Compound  System  Theory  Remark  Bader charge of the Zr atom [e]  Total Bader charge of the ligands [e]  Outward displacement of the Zr atom [Å]  Length of the Zr atom's shortest bond to the surface [Å]  Number of the Zr atom's remaining bonds to the surface
β-ZrF₄ (-111) surface  top Zr atom (originally bonded to 6 F) carrying 4 Br (the surface has 4 F fewer), 1.80 nm² slab cell  r2SCAN+rVV10  a state may be metastable  2.56  -2.23  0.33  2.05  3